DFT results

formula & symmetry & theory & result \\
\hline
CsRhCl3 & Pm-3m, #221 & r²SCAN+rVV10 & V/N 24.0 Å³/atom \\
Lu2W3O12 & R32, #155 & PBE & density 4.96 g/cm^3; E_hull (compound itself excluded from the hull) 24 meV per atom; E_coh per atom 6.84 eV atom⁻¹ \\
Li3Mn2(PO4)3 & Pna2_1, #33 & r²SCAN+U & theoretical direct gap Eg^dir 1.22 eV \\
AsBr3Cl14 & R3, #146 & PBE0 & DFT-PBE0 energy gap Eg 3.09 eV \\